DFT results

Cs2Hg2UCl6 (C2/m, no. 12) by r2SCAN+rVV10 → electron density of states mass 9.7 m_e, effective density of conduction states at 300 K 7.6e+20 per cm³, distance to the next conduction band of its spin 0.05 eV, distance to the conduction bottom of the other spin 0.76 eV, hole density of states mass 20 m_e, effective density of valence states at 300 K 2.2e+21 per cm³
LiTlReBr6 (P-31c, no. 163) by r2SCAN+rVV10 → electron density of states mass 6.0 m_e, effective density of conduction states at 300 K 3.7e+20 per cm³, distance to the next conduction band of its spin 0.00 eV, hole mass 2.9 m_e, hole density of states mass 3.1 m_e, effective density of valence states at 300 K 1.4e+20 per cm³
C7H6ClNS (P-1, no. 2) by r2SCAN+rVV10 → electron density of states mass 8.0 m_e, effective density of conduction states at 300 K 5.6e+20 per cm³, distance to the next conduction band 0.07 eV, hole mass 12 m_e, hole density of states mass 11 m_e, effective density of valence states at 300 K 9.4e+20 per cm³
Ba2Ce(CO3)3F (P21/m, no. 11) by r2SCAN+U → electron density of states mass 19 m_e, effective density of conduction states at 300 K 2.1e+21 per cm³, distance to the next conduction band of its spin 0.00 eV, distance to the conduction bottom of the other spin 0.88 eV, hole density of states mass 26 m_e, effective density of valence states at 300 K 3.4e+21 per cm³
RbPb2Ta3O10 (P4/mmm, no. 123) by r²SCAN → electron density of states mass 0.89 m_e, effective density of conduction states at 300 K 2.1e+19 per cm³, distance to the next conduction band 0.21 eV, hole mass 0.78 m_e, hole density of states mass 1.8 m_e, effective density of valence states at 300 K 6.2e+19 per cm³
C12H13NO3RuSi (P-1, no. 2) by r2SCAN+rVV10 → electron density of states mass 7.5 m_e, effective density of conduction states at 300 K 5.2e+20 per cm³, distance to the next conduction band 0.06 eV, hole mass 13 m_e, hole density of states mass 8.5 m_e, effective density of valence states at 300 K 6.2e+20 per cm³
C18H15Cl3PSb (P-1) by r2SCAN+rVV10 → electron density of states mass 3.8 m_e, effective density of conduction states at 300 K 1.8e+20 per cm³, distance to the next conduction band 0.06 eV, hole mass 4.1 m_e, hole density of states mass 4.7 m_e, effective density of valence states at 300 K 2.6e+20 per cm³
C14H16O8S (P21, no. 4) by r2SCAN+rVV10 → electron density of states mass 6.2 m_e, effective density of conduction states at 300 K 3.9e+20 per cm³, distance to the next conduction band 0.00 eV, hole mass 4.0 m_e, hole density of states mass 3.6 m_e, effective density of valence states at 300 K 1.7e+20 per cm³
C7H7ClN4 (P21/c) by r2SCAN+rVV10 → electron density of states mass 8.8 m_e, effective density of conduction states at 300 K 6.6e+20 per cm³, distance to the next conduction band 0.00 eV, hole mass 7.9 m_e, hole density of states mass 8.5 m_e, effective density of valence states at 300 K 6.2e+20 per cm³
Sr2FeNbO6 (P4/mmm) by r2SCAN+U → electron density of states mass 2.5 m_e, effective density of conduction states at 300 K 1e+20 per cm³, distance to the next conduction band of its spin 0.04 eV, hole mass 1.1 m_e, hole density of states mass 3.9 m_e, effective density of valence states at 300 K 1.9e+20 per cm³
C16H14O4 (P-1, no. 2) by r2SCAN+rVV10 → electron density of states mass 8.4 m_e, effective density of conduction states at 300 K 6.1e+20 per cm³, distance to the next conduction band 0.01 eV, hole mass 8.2 m_e, hole density of states mass 9.3 m_e, effective density of valence states at 300 K 7.1e+20 per cm³
MnInCrO4 (Imma, no. 74) by r2SCAN+U → electron density of states mass 0.36 m_e, effective density of conduction states at 300 K 5.4e+18 per cm³, distance to the next conduction band of its spin 0.96 eV, hole mass 8.1 m_e, hole density of states mass 6.3 m_e, effective density of valence states at 300 K 3.9e+20 per cm³
BaAg2SiTeS3 (Cm, no. 8) by r2SCAN+rVV10 → electron density of states mass 0.24 m_e, effective density of conduction states at 300 K 2.9e+18 per cm³, distance to the next conduction band 1.48 eV, hole mass 0.51 m_e, hole density of states mass 0.51 m_e, effective density of valence states at 300 K 9.2e+18 per cm³
Rb3LiTc2O8 (P-3m1, no. 164) by r²SCAN → electron density of states mass 13 m_e, effective density of conduction states at 300 K 1.2e+21 per cm³, distance to the next conduction band of its spin 0.00 eV, hole mass 13 m_e, hole density of states mass 9.6 m_e, effective density of valence states at 300 K 7.4e+20 per cm³
Rb2KGaBi2 (Ibam, no. 72) by r2SCAN+rVV10 → electron density of states mass 0.088 m_e, effective density of conduction states at 300 K 6.6e+17 per cm³, distance to the next conduction band 0.74 eV, hole mass 1.4 m_e, hole density of states mass 3.1 m_e, effective density of valence states at 300 K 1.3e+20 per cm³
Pm5Re2O12 (C2/m, no. 12) by r²SCAN → electron density of states mass 6.4 m_e, effective density of conduction states at 300 K 4.1e+20 per cm³, distance to the next conduction band of its spin 0.56 eV, hole mass 5.0 m_e, hole density of states mass 5.2 m_e, effective density of valence states at 300 K 3e+20 per cm³